Calculated properties

Formula; Case; Functional; Remark; ΔE for filling V_O with ½N2 (q = 0 → -1, EF = E_CBM, negative if favorable) [eV]; ΔE for filling V_O with ½N2 (q = +2 → -1, EF = E_CBM, negative if favorable) [eV]
N_O in low-density a-InGaZnO4 (4.75 g/cm³); on O site, pre-defect bond distances to Zn/In/In = 2.06/2.07/2.09 Å; HISS; "a learned potential made the glass; not checked against measurements, and a related check on crystals missed; one site in one model"; 0.86; -0.88